crystal & space group & system & functional & remark & formation energy [eV] \\
\hline
CsAuSe$_{2}$S & C2/c, monoclinic & neutral vacant sulfur site (VS), 30 atoms per supercell, pure elements as reference & SCAN+rVV10 & doubtful: it includes the strain energy of another functional's geometry & 0.54 \\
Co8Ni & I4/mmm & neutral H interstitial, 27-atom cell, Ni-rich & PBEsol & - & -0.07 \\
RbKCaH$_{4}$ & I4mm, tetragonal & neutral vacant potassium site (VK), 35 atoms per supercell, pure elements as reference & PBEsol & - & 3.24 \\
Ba$_{2}$Au$_{4}$GaGe$_{3}$ & P$\bar{4}$m2, tetragonal & neutral hydrogen in an interstitial position (H$_\text{i}$), 30 atoms per supercell, pure elements as reference & r2SCAN & - & 0.18 \\